DFT results

bare (111)-oriented iridium surface, surface Ir atom (bonded to 9 Ir, and to N and Ta of the adsorbate; 0.2 Å above the adsorbate-free surface's top heavy atom) beside intact adsorbed Ta(NMe2)5, adsorbate coverage of 0.98 per nm²; PBEsol ΔSCF on r2SCAN+rVV10 geometries (remark: its lab check passed, but had no case like this; partly dissociated, with a bond stretched by over 18%); core-level Ir 4f7/2 binding energy (from the Fermi level, calibrated to one measured line) 60.67 eV; core-level Ir 4f7/2 binding-energy shift (relative to the substrate's own line) -0.14 eV